With HSE06 hybrid DFT, we obtain for Fe at the Ge position in rutile GeO₂ (charge -1, spin 5/2, about D2h symmetry, nucleus: O with 3 Ge at 1.87 to 1.89 Å, 4.37 Å from the atom with the most spin, mean of 2 alike) a smallest-magnitude principal value of the ¹⁷O hyperfine tensor of -1.27 MHz, a ¹⁷O A-tensor eigenvalue of intermediate magnitude of -1.29 MHz, a ¹⁷O principal hyperfine coupling constant (largest in magnitude) of -2.10 MHz and a core contribution to the ¹⁷O Fermi contact term of 0.11 MHz.
Calculations on the etch step (*Ge)3GeBr + NH3(g) → (*Ge)3Ge(NH2) + HBr(g) (NH3 replacing Br) on Ge(111) with one Br on each top Ge atom (1.25 nm² cell) with RPBE//r²SCAN+rVV10 (remark: not checked against measurements; other bonds change too) yield a net reaction energy including product desorption, relative to the separated reactants of 0.66 eV, a ΔE_rxn (separated reactants → adsorbed products, before desorption) of 0.65 eV and a desorption energy (E_des) of the gas-phase product of 0.01 eV.
Calculations on an added argon atom in amorphous Ta₃₆Si₁₄N₅₀ (mean over cells, no tunneling) with RPBE + harmonic transition-state theory on rescaled r²SCAN geometries and vibrations (remark: not checked against measurements; one hop may have a higher saddle; mostly host atoms move at a saddle, so the prefactor is poor; the glass itself settled at a site, which makes this unsure; the chain of hops may not join up in DFT; leaves out a cell with no converged saddle; for H in metallic glasses such barriers are mostly above the measured ones; a learned potential made the glass; may be off by several orders of magnitude) yield a log10 diffusivity (m²/s, 25 °C) of -83.3, a log10 diffusivity (m²/s, 100 °C) of -68.0 and a log10 diffusivity (m²/s, 400 °C) of -40.7.
Calculations on a C atom (in C2H5; bonded to 2 H and C, and to Pt of the surface; one of 2 alike) of reacted AlEt3 (split into C2H5Al (on Pt) and 2 × C2H5 (on Pt)) on clean Pt(111) surface (coverage 0.94 per nm²) with r²SCAN on r²SCAN+rVV10 geometries (remark: other products may be lower) yield an atoms-in-molecules (AIM) charge on C in the ground state of -0.04 e, a QTAIM charge of C in the presence of the core hole, including the hole's charge of -1.03 e and a Bader electrons gained by the adsorbate upon core-hole creation (overestimates the charge transfer) of 0.82.
Calculations on Ge at the Si position neighboring C at the Si position in α-quartz SiO₂ (net spin 1 μB at charge +1 and 0 μB at charge 0) with r2SCAN meta-GGA (remark: this method missed its lab check) yield a transition level ε(+1/0) measured from the VBM of 0.04 eV and a transition level ε(+1/0) measured down from the CBM of 6.56 eV.
Calculations on the surface reaction Ir(CH₃C(O)CHC(CH₂)O)(acac)2(ad) → Ir(acac)2(ad) + CH₃C(O)CHC(CH₂)O(ad) on Ir (100) (acac: acetylacetonate) with optB88-vdW//rev-vdW-DF2 (remark: the same calculation in rev-vdW-DF2 missed its lab check; the barrier may be too low, as DFT didn't follow the whole path) yield a forward activation barrier from the adsorbed reactant of 0.84 eV.
With optB86b-vdW, we obtain for a bilayer of MoSiGeN4 (N-Ge-N-Mo-N-Si-N from the bottom) on MoSi2N4 sliding from AbBcBbA BaAcAaB to AbBcBbA CbBaBbC stacking (sites lettered from the bottom, anions in capitals, strained to a common lattice) (remark: not checked against measurements; this method probably binds layers somewhat too strongly) an interlayer binding energy (in AbBcBbA BaAcAaB stacking) of 28.35 meV/Å², a sliding barrier (out of AbBcBbA BaAcAaB stacking) of 35.75 meV per unit cell, a sliding barrier per area (out of AbBcBbA BaAcAaB stacking) of 4.819 meV/Å² and a sliding barrier (out of AbBcBbA CbBaBbC stacking) of 1.09 meV per unit cell.
With r²SCAN on HSE06 geometries, we obtain for Pb at the Zr position in m-ZrO₂ (charge -1, spin 1/2, about C1 symmetry, nucleus: O with 3 Zr at 2.13 to 2.21 Å and 1 Pb at 2.31 Å, 2.31 Å from the atom with the most spin) (remark: this charge is never the stable one; in a test radical the isotropic part was over 25% off the all-electron value) a ¹⁷O hyperfine coupling (Axx + Ayy + Azz)/3 of -70.7 MHz and an axial component of the ¹⁷O hyperfine tensor, (A∥ − A_iso)/2 of -16.5 MHz.